Computed values

With PBEsol, we obtain for Ti$_2$BS (10$\bar{1}$1) (No. 194) a surface energy σ of 2.15 J m-2. Calculations on Ni$_2$Pd$_4$Ag (105) (No. 139) with r²SCAN yield a surface energy σ of 1.53 J m-2. Calculations on the (110) surface of LiHg2Ni4AlO8 (P2/m) with r²SCAN+U yield a surface energy σ of 1.13 J m-2. Calculations on MgInGaSe$_4$ (101) (No. 82) with r²SCAN+rVV10 (remark: may be polar) yield a surface energy σ of 0.62 J m-2. With r²SCAN, we obtain for the (10-10) surface of Li5SbSe (P63/mmc) a surface energy σ of 0.34 J m-2. Calculations on SrAgBi (013) (No. 62) with r²SCAN+rVV10 yield a surface energy σ of 0.75 J m-2. With r²SCAN+rVV10, we obtain for Sn$_2$Sb (0001) (No. 166) a surface energy σ of 0.24 J m-2. With r²SCAN+rVV10, we obtain for the (111) surface of BaSe2S (Cmm2) a surface energy σ of 0.50 J m-2. Calculations on Sc$_3$Ti$_5$N$_8$ (01$\bar{1}$2) (No. 166) with r²SCAN yield a surface energy σ of 1.42 J m-2. Calculations on HgIn$_2$SnAs$_4$ (110) (No. 121) with r²SCAN+rVV10 yield a surface energy σ of 0.64 J m-2. With r²SCAN, we obtain for Cu$_3$V$_4$O$_{12}$ (411) (No. 204) a surface energy σ of 0.72 J m-2. Calculations on Nb$_6$Mn$_6$ZnGaSi$_4$ (10$\bar{1}$2) (No. 143) with r²SCAN yield a surface energy σ of 2.36 J m-2. With r²SCAN, we obtain for NiPd$_2$ (013) (No. 62) a surface energy σ of 1.54 J m-2. With r²SCAN+U, we obtain for Mn$_3$PdF$_8$ (001) (No. 3) a surface energy σ of 0.66 J m-2. With r²SCAN, we obtain for the (0001) surface of Mn3Rh4Ge (R-3m) a surface energy σ of 1.79 J m-2. With r²SCAN, we obtain for the (10-10) surface of BeWN2 (P63mc) a surface energy σ of 2.49 J m-2. With PBEsol, we obtain for the (101) surface of YFeCuGe2 (P21/m) a surface energy σ of 1.55 J m-2. Calculations on the (001) surface of Ti3W5Ir2 (P4/mmm) with r²SCAN yield a surface energy σ of 2.62 J m-2. Calculations on the (10-10) surface of WCo3 (P-6m2) with r²SCAN yield a surface energy σ of 2.03 J m-2. Calculations on the (110) surface plane of WO$_3$ (tungsten trioxide) (No. 114) with r²SCAN+rVV10 yield a surface energy σ of 1.12 J m-2. With r²SCAN, we obtain for the (11-26) surface of LiTi2(PO4)3 (R-3c) (remark: perhaps lowered by a distortion) a surface energy σ of 0.85 J m-2. Calculations on RuOs$_2$O$_6$ (001) (No. 60) with r²SCAN yield a surface energy σ of 1.62 J m-2. Calculations on MgVO$_2$ (10$\bar{1}$7) (No. 166) with r²SCAN (remark: may be polar) yield a surface energy σ of 1.70 J m-2. With r²SCAN, we obtain for Nb$_4$V$_{12}$BeB$_9$ (001) (No. 124) a surface energy σ of 3.02 J m-2. With PBEsol, we obtain for the (20-21) surface of La3Pt2Au3Bi (P-62m) a surface energy σ of 0.92 J m-2. Calculations on the (10-10) surface of MnFe6 (P-6m2) with r²SCAN yield a surface energy σ of 2.08 J m-2. With r²SCAN, we obtain for the (001) surface of orthorhombic LaYO3 (Pnma) a surface energy σ of 1.17 J m-2. With r²SCAN, we obtain for the (11-22) surface of Co2TiIn (P63/mmc) a surface energy σ of 1.84 J m-2. Calculations on As$_4$Te$_4$ (010) (No. 14) with r²SCAN yield a surface energy σ of 0.08 J m-2. With r²SCAN, we obtain for the (001) surface plane of CsIO$_3$ (cesium iodate) (No. 11) a surface energy σ of 0.09 J m-2. Calculations on the (101) surface of FeGa (P4/mmm) with r²SCAN yield a surface energy σ of 1.16 J m-2. Calculations on Fe$_3$RhAl$_4$ (103) (No. 123) with r²SCAN yield a surface energy σ of 2.12 J m-2.